Computed values

InGaZnO₄ quenched into the amorphous state at 3 K ps⁻¹, O atom (bonded to 3 In and 1 Ga; 3.59 Å from the defect) at interstitial H (charge +1; as a hydroxyl; nearest metals Zn at 2.4 Å, In at 2.7 Å, Zn at 2.9 Å, Ga at 3.0 Å and Zn at 3.0 Å)
functional: HSE06 on r2SCAN geometries
remark: such values missed their lab check; a learned potential made the glass; includes a lasting rearrangement of the glass
¹⁷O C_Q: -2.07 MHz

gallium zinc oxide (amorphous, 1 Ga per 5 Zn), O atom (bonded to 1 Ga and 3 Zn at 1.81 to 2.20 Å), defect-free, quenched sample 1
functional: r2SCAN with semicore states
remark: such values missed their lab check; a learned potential made the glass
¹⁷O C_Q: 3.44 MHz

amorphous phase of In-Ga-Zn-O with 3:1:2 cation stoichiometry, O atom (bonded to 2 In and 1 Zn; to 3 In and 1 Zn without the defect; 2.63 Å from the defect) at an O vacancy holding one H (charge -1; as H on metal; the missing O was bonded to 2 In and 2 Zn; nearest metals In at 1.3 Å, In at 1.7 Å, In at 2.8 Å, Zn at 3.8 Å and Ga at 3.8 Å)
functional: HSE06 on r2SCAN geometries
remark: such values missed their lab check; a learned potential made the glass; metals trap two of the electrons, and in HSE06 such forms are almost never as stable as charge +1
¹⁷O C_Q: 5.48 MHz

amorphous In-Ga-Zn oxide (In:Ga:Zn = 2:2:1), O atom (bonded to 1 In, 1 Ga and 1 Zn at 1.85 to 2.05 Å), defect-free, quenched sample 6
functional: HSE06 on r2SCAN geometries
remark: such values missed their lab check; a learned potential made the glass
¹⁷O C_Q: 5.38 MHz

indium zinc oxide (amorphous, 1 In per 3 Zn), O atom (bonded to 2 In and 2 Zn at 1.97 to 2.17 Å), defect-free, quenched sample 1
functional: DFT (r2SCAN)
remark: such values missed their lab check; a learned potential made the glass
¹⁷O C_Q: -1.40 MHz
η (EFG): 0.84

amorphous In-Ga-Zn oxide (In:Ga:Zn = 4:2:3), O atom (bonded to 2 Ga and 1 Zn at 1.84 to 2.03 Å), defect-free, quenched sample 5
functional: r2SCAN with semicore states
remark: such values missed their lab check; a learned potential made the glass
¹⁷O C_Q: 3.48 MHz

amorphous In-Ga-Zn oxide (In:Ga:Zn = 5:1:6), O atom (bonded to 1 Ga and 3 Zn at 1.82 to 2.10 Å), defect-free, quenched sample 4
functional: LAK on r2SCAN geometries
remark: such values missed their lab check; a learned potential made the glass
¹⁷O C_Q: 3.85 MHz

amorphous phase of In-Ga-Zn-O with 3:1:1 cation stoichiometry, O atom (bonded to 1 In and 2 Ga; 1.65 Å from the defect) at an O vacancy holding two H (charge +2; as one H on metal and a hydroxyl; the missing O was bonded to 3 In and 1 Ga; nearest metals Ga at 1.7 Å, In at 2.3 Å, In at 2.6 Å, In at 2.9 Å and In at 3.3 Å)
functional: DFT (r2SCAN)
remark: such values missed their lab check; a learned potential made the glass
¹⁷O C_Q: 3.72 MHz
η (EFG): 0.25